δ′-Ti2N (101) (I4_1/amd), 11.2 Å thick; PW91 (remark: doubtful: it includes the strain energy of another functional's geometry); E_surf 2.60 J m-2
ordered Ga0.2Al0.8P (Imm2); PBEsol; a-axis length 3.865 Å; lattice constant b 19.32 Å; lattice parameter c 5.463 Å
GeSnSTe (R3m); PBE; E_f -0.23 eV/atom
In2Al2P3Bi (Pm), Ge-on-Bi substitution (Ge_Bi), on 1 of 4 sublattice sites; HSE03; calculated E_gap (HOMO-LUMO) 0.000 eV
VTiTaC3 (110) (I4mm), 8.6 Å thick; PET-OMAD-S (machine-learned potential); E_surf 1.60 J m-2
wurtzite InAs (P63mc), (10-10) surface, 7.5 Å film; r2SCAN+SOC (remark: doubtful: it includes the strain energy of another functional's geometry); E_surf 0.48 J m-2; vs experiment: InAs (F-43m): surface energy 0.43 J/m² (single crystal, (110) face, indentation)
InAl4Sb5 (Imm2), (100) surface, 8.9 Å film; vdW-DF-cx (remark: doubtful: it includes the strain energy of another functional's geometry); E_surf 0.67 J m-2
LaIrGe3 (I4mm); PBE; DOS within ~0.2 eV of EF 0.314 states/eV per atom